First-principles data

[r2SCAN+rVV10 and r2SCAN] Ag3NbSe4 [P-43m]: mean longitudinal polar phonon = 24 meV
[DFT-r2SCAN] Sr2GaTaO6 [I4/m]: mean longitudinal polar phonon = 72 meV
[DFT-r2SCAN] Y2RhSbO7 [Imma]: mean longitudinal polar phonon = 57 meV
[r2SCAN+rVV10 and r2SCAN] AgAlP2Se6 [C2]: mean longitudinal polar phonon = 24 meV
[r2SCAN+rVV10 and r2SCAN] Ba2GeSe2S2 [P21/m]: mean longitudinal polar phonon = 20 meV
[DFT-r2SCAN] NaNiIO6 [P312]: mean longitudinal polar phonon = 54 meV
[DFT-r2SCAN] Na3MoO3N [Pmn2_1]: mean longitudinal polar phonon = 56 meV
[r2SCAN+rVV10 and r2SCAN] BaCuScTe3 [Cmcm]: mean longitudinal polar phonon = 22 meV
[DFT-r2SCAN] 1:2 ordered perovskite barium magnesium niobium oxide: mean longitudinal polar phonon = 71 meV
[DFT-r2SCAN] BaGeN2 [Cmce]: mean longitudinal polar phonon = 45 meV
[DFT-r2SCAN] CuInHfSe2S [Cmcm]: mean longitudinal polar phonon = 19 meV
[DFT-r2SCAN] lanthanum silver oxysulfide [P4/nmm]: mean longitudinal polar phonon = 37 meV
[DFT-r2SCAN] BaYCuS3 [Cmcm]: mean longitudinal polar phonon = 31 meV
[DFT-r2SCAN] MgZn2MoN4 [I-42m]: mean longitudinal polar phonon = 75 meV
[DFT-r2SCAN] Zn3Ga2Se6 [R3]: mean longitudinal polar phonon = 28 meV
[DFT-r2SCAN] ScAlCO [P6_3mc]: mean longitudinal polar phonon = 82 meV
[DFT-r2SCAN] Li2C2 [Immm]: mean longitudinal polar phonon = 66 meV
[DFT-r2SCAN] CaAlSiH [P3m1]: mean longitudinal polar phonon = 49 meV
[r2SCAN+rVV10 and r2SCAN] Bi3SbS6 [P2_1/m]: mean longitudinal polar phonon = 25 meV
[DFT-r2SCAN] Cu2ZnSiTe3S [Cm]: mean longitudinal polar phonon = 28 meV
[r2SCAN+rVV10 and r2SCAN] K3Ag3As2 [R-3m]: mean longitudinal polar phonon = 16 meV
[DFT-r2SCAN] AgHgPS4 [Pc]: mean longitudinal polar phonon = 20 meV
[DFT-r2SCAN] BeCdSi2P4 [I-4]: mean longitudinal polar phonon = 56 meV
[DFT-r2SCAN] Sc11Nb3O24 [P1]: mean longitudinal polar phonon = 77 meV
[DFT-r2SCAN] Ca4N2S [Cmcm]: mean longitudinal polar phonon = 49 meV
[DFT-r2SCAN] Sr2BiScO6 [P2_1/c]: mean longitudinal polar phonon = 63 meV
[DFT-r2SCAN] ScGeTaO6 [P4_2nm]: mean longitudinal polar phonon = 86 meV
[DFT-r2SCAN] defect chalcopyrite HgAl2S4: mean longitudinal polar phonon = 29 meV
[r2SCAN+rVV10 and r2SCAN] CdBeTe2 [Cm]: mean longitudinal polar phonon = 26 meV
[DFT-r2SCAN] Y2ZrS5 [Pnma]: mean longitudinal polar phonon = 39 meV
[DFT-r2SCAN] chalcopyrite magnesium silicon nitride: mean longitudinal polar phonon = 103 meV
[r2SCAN+rVV10 and r2SCAN] Ag2CuTaTe4 [P-42m]: mean longitudinal polar phonon = 14 meV